| compound | system | theory | remark | result |
|---|---|---|---|---|
| bare W(110) | reaction Hf(NMe2)4 → C8H23HfN4* + H* (by C-H scission; Hf(NMe2)4 = tetrakis(dimethylamido)hafnium) at a full inhibitor layer of 1,3-dimethylimidazol-2-ylidene (bound by IMe → C5H7N2* + ½ H2; 3.4 per nm²), less one molecule per cell,, 1.48 nm² cell, gas at 10 Pa | transition-state theory on r2SCAN+rVV10 | not checked against measurements; with estimated vibrations | Arrhenius activation energy of the reaction from the adsorbed state at 250 °C 0.49 eV; log10 of the prefactor of the reaction from the adsorbed state in s⁻¹ at 250 °C 8.5; common logarithm of the forward reaction rate coefficient (per second, from the adsorbed state) at 250 °C 3.8; log k_b (base 10, backward reaction, s⁻¹) at 250 °C 2.4; log10 of the reactive sticking probability at 250 °C -6.4 |
| clean ruthenium (0001) surface | reaction Ti(NMe2)4 → C8H23N4Ti* + H* (by C-H scission; Ti(NMe2)4 = tetrakis(dimethylamido)titanium) at a full inhibitor layer of aniline (bound by aniline → C6H6N* + ½ H2; 1.9 per nm²), less one molecule per cell,, supercell area 1.57 nm², p_gas = 10 Pa | transition-state theory on optB88-vdW//r2SCAN+rVV10 | not checked against measurements; with estimated vibrations | Arrhenius activation energy of the reaction from the adsorbed state at 250 °C 0.51 eV; common logarithm of the forward reaction rate coefficient (per second, from the adsorbed state) at 250 °C 8.2; log k_b (base 10, backward reaction, s⁻¹) at 250 °C 4.0; log10 of the reactive sticking probability at 250 °C 0.0 |
| methylated amorphous SiO2 as a model for SiOCH, with 2.8 Si–CH3 nm⁻² and 1.4 OH nm⁻² | reaction O-H* + Ru(cymene)(chd) → O-Ru(cymene)(chd·H)* (Ru(cymene)(chd) = (1,3-cyclohexadiene)(p-cymene)ruthenium) at a full inhibitor layer of acetic acid (bound by AcOH + OH* → C2H3O2* + H2O; 0.7 per nm²), supercell area 1.45 nm², p_gas = 10 Pa | transition-state theory on ωB97M-V//r2SCAN+rVV10 | not checked against measurements; from a constrained structure, not a true saddle; one patch of a glass that a learned potential made; the slab may have a lower form; with estimated vibrations | Arrhenius activation energy of the reaction from the adsorbed state at 250 °C 2.08 eV; common logarithm of the forward reaction rate coefficient (per second, from the adsorbed state) at 250 °C -8.2; log k_b (base 10, backward reaction, s⁻¹) at 250 °C -2.0; log10 of the one-way (forward) rate per site in s⁻¹ at 250 °C, with no reverse reaction -15.6 |
| a-Si3N4 slab terminated by NH2 (4.3 nm⁻²) and NH (4.3 nm⁻²) | reaction Ru(C6H6)(chd) → Ru(C6H6)* + chd (Ru(C6H6)(chd) = (benzene)(1,3-cyclohexadiene)ruthenium), supercell area 1.16 nm², p_gas = 10 Pa | transition-state theory on r2SCAN+rVV10 | this method missed its lab check on sticking probabilities; a lower path may exist; an upper limit; from a constrained structure, not a true saddle; its edge-sharing tetrahedra may be unusually reactive; one patch of a glass that a learned potential made; the slab has a lower form; with estimated vibrations | Arrhenius activation energy of the reaction from the adsorbed state at 250 °C 2.68 eV; log10 of the prefactor of the reaction from the adsorbed state in s⁻¹ at 250 °C 13.3; common logarithm of the forward reaction rate coefficient (per second, from the adsorbed state) at 250 °C -12.5; log10 of the reactive sticking probability at 250 °C -22.8 |
| clean TiN(100) | reaction [C4H10N]* + Ru(tmm)(CO)3 → [C4H10N]Ru(tmm)(CO)2* + CO (Ru(tmm)(CO)3 = tricarbonyl(trimethylenemethane)ruthenium) at a full inhibitor layer of butylamine (bound by BuNH2 → C4H10N* + ½ H2; 5.6 per nm²), less one molecule per cell,, supercell area 1.78 nm², p_gas = 10 Pa | transition-state theory on rev-vdW-DF2//r2SCAN+rVV10 | not checked against measurements; a higher saddle may lie on the way; a spectator ligand has slipped on or left its metal; an unconfirmed saddle; its electronic state is in doubt; with estimated vibrations | Arrhenius activation energy of the reaction from the adsorbed state at 250 °C 2.52 eV; common logarithm of the forward reaction rate coefficient (per second, from the adsorbed state) at 250 °C -13.3 |
| clean copper (111) surface | reaction [C2H3O2]* + HfCl4 → Cl* + [C2H3O2]HfCl3* at a full inhibitor layer of acetic acid (bound by AcOH → C2H3O2* + ½ H2; 6.7 per nm²), less one molecule per cell,, supercell area 1.48 nm², p_gas = 10 Pa | transition-state theory on rev-vdW-DF2//r2SCAN+rVV10 | not checked against measurements; a higher saddle may lie on the way; from a constrained structure, not a true saddle; with estimated vibrations | Arrhenius activation energy of the reaction from the adsorbed state at 250 °C 0.55 eV; common logarithm of the forward reaction rate coefficient (per second, from the adsorbed state) at 250 °C 7.9; log k_b (base 10, backward reaction, s⁻¹) at 250 °C 10.8; log10 of the one-way (forward) rate per site in s⁻¹ at 250 °C, with no reverse reaction 4.1 |